## Al-doped Zn$_{2}$SnO$_{4}$ (P$_{4122}$), 6.25% Al_Zn, 1.5×10²¹ cm⁻³, uncharged dopants in a regular array, each next to 6 oxygen atoms, r2SCAN lattice as before doping, point symmetry 2 at the dopant, SOC ignored
LAK on r2SCAN geometries results
remark: not checked against measurements
Fermi level above the conduction band edge (undoped host with as many electrons in rigid bands): 1.361 eV
density of states at the Fermi level (undoped host with as many electrons in rigid bands): 2.2e+21 per eV per cm³